Calculated properties

Task: estimate the DFT (PBEsol) result for the (110) face of MgNb2Rh3 [P4/mmm, No. 123] (6.2 Å thick layer).
Answer: γ_surf 2.22 J/m²

Q: What does PET-MAD-S 1.6 (machine-learned potential) give for the (010) surface of Sc2Ge2Te5 [Cm] (8.8 Å film)?
A: The γ_surf is 0.26 J/m².

Q: What does DFT (r2SCAN) give for the (100) face of Be3ZnO4 [I-42m, No. 121] (6.0 Å thick layer)?
A: The γ_surf is 3.25 J/m².

Q: What does DFT (r2SCAN) give for the (311) face of PtAg3 [Pm-3m, No. 221] (3.6 Å thick layer)?
A: The γ_surf is 1.32 J/m².

Task: estimate the hybrid DFT (HSE06) result for the (100) surface of Ca2AgCu2 [C2/c] (14.2 Å film) (remark: doubtful: it includes the strain energy of another functional's geometry).
Answer: γ_surf 0.74 J/m²

Task: estimate the BEEF-vdW result for the (010) surface of Ti4Mo [P21/m] (6.5 Å film) (remark: doubtful: it includes the strain energy of another functional's geometry).
Answer: γ_surf 2.01 J/m²

Task: estimate the WC result for the (100) face of Ag2TeI4 [I4/m, No. 87] (12.0 Å thick layer) (remark: doubtful: it includes the strain energy of another functional's geometry).
Answer: γ_surf 0.27 J/m²

Task: estimate the BEEF-vdW result for the (10-10) face of Nb2CuZn3 [P63/mmc, No. 194] (8.7 Å thick layer) (remark: doubtful: it includes the strain energy of another functional's geometry).
Answer: γ_surf 1.79 J/m²

Q: What does DFT (LDA) give for the (010) face of GaAl2Sb3 [Cc, No. 9] (6.5 Å thick layer) (remark: doubtful: it includes the strain energy of another functional's geometry)?
A: The γ_surf is 0.70 J/m².

Q: What does r2SCAN+SOC give for the (010) surface of LaN2 [C2/c] (4.1 Å film) (remark: doubtful: it includes the strain energy of another functional's geometry)?
A: The γ_surf is 1.23 J/m².

Task: estimate the DFT (LDA) result for the (11-20) face of AgSn2Sb [R-3m, No. 166] (8.4 Å thick layer) (remark: doubtful: it includes the strain energy of another functional's geometry).
Answer: γ_surf 0.60 J/m²

Task: estimate the DFT (r2SCAN) result for the (100) surface of LaCoGe3 [I4mm] (8.6 Å film).
Answer: γ_surf 1.06 J/m²

Q: What does HSEsol give for the (100) surface of SrCoNiP2 [I-4m2] (5.7 Å film) (remark: doubtful: it includes the strain energy of another functional's geometry)?
A: The γ_surf is 1.35 J/m².

Task: estimate the DFT (PBEsol) result for the (11-20) face of Ag4Al3 [R3m, No. 160] (7.3 Å thick layer).
Answer: γ_surf 1.11 J/m²

Task: estimate the PET-MAD-S 1.6 (machine-learned potential) result for the (110) face of HfPdCu [I4mm, No. 107] (7.1 Å thick layer).
Answer: γ_surf 1.68 J/m²

Task: estimate the BLYP result for the (11-20) face of HfTiNbN3 [P3m1, No. 156] (9.3 Å thick layer) (remark: doubtful: it includes the strain energy of another functional's geometry).
Answer: γ_surf 1.99 J/m²

Task: estimate the DFT (r2SCAN) result for the (010) face of Sr2AgAl [P21/m, No. 11] (11.6 Å thick layer).
Answer: γ_surf 0.65 J/m²

Task: estimate the PET-OMat-S (machine-learned potential) result for the (101) face of PtIn4 [P4/nbm, No. 125] (8.5 Å thick layer).
Answer: γ_surf 0.54 J/m²

Task: estimate the AM05 result for the (100) face of SrLa4Te5 [I4/mmm, No. 139] (6.8 Å thick layer) (remark: doubtful: it includes the strain energy of another functional's geometry).
Answer: γ_surf 0.74 J/m²

Q: What does DFT (r2SCAN) give for the (101) face of copper aluminum diselenide (CuAlSe2) [P42/m, No. 84] (16.7 Å thick layer)?
A: The γ_surf is 0.39 J/m².

Q: What does optB88-vdW give for the (010) face of La3In2Ga2 [C2/m, No. 12] (4.1 Å thick layer) (remark: doubtful: it includes the strain energy of another functional's geometry)?
A: The γ_surf is 1.03 J/m².

Q: What does DFT (LDA) give for the (001) face of ZrCo4Ge6 [I-42m, No. 121] (8.5 Å thick layer) (remark: doubtful: it includes the strain energy of another functional's geometry)?
A: The γ_surf is 1.62 J/m².

Task: estimate the PET-MAD-S 1.6 (machine-learned potential) result for the (10-10) surface of MoIr3 [P63/mmc] (9.5 Å film).
Answer: γ_surf 3.11 J/m²

Task: estimate the DFT (PBEsol) result for the (0001) face of ScPd2In2 [P-3m1, No. 164] (16.4 Å thick layer).
Answer: γ_surf 1.09 J/m²